Ag (Fm3̄m), (110) face, 4.4 Å thick layer | PBE | mean nearest-neighbour distance: 2.857 Å | separation of the film's two opposite outermost atomic planes: 2.831 Å | shortest interatomic distance: 2.831 Å
cubic BAs (F4̄3m), (110) face, 5.1 Å thick layer | revPBE (remark: doubtful: it includes the strain energy of another functional's geometry) | surface formation energy: 1.34 J m⁻²